DFT results

| Formula | Symmetry | Case | Method | Atomic volume [Å^3/atom] |
|---|---|---|---|---|
| Mn2CoGe | P4/mmm | +1.5% biaxial strain in the (001) plane | rVV10 | 12.4 |
| BaGd₂S₃ | No. 12 | - | PBEsol | 23.9 |
| LiSeAsS | No. 8 | -0.5% biaxial strain in the (100) plane | HSE06 | 20.2 |
| Ti₁₂CO₃N₂ | No. 35 | - | MACE-MPA-0 (machine-learned potential) | 12.4 |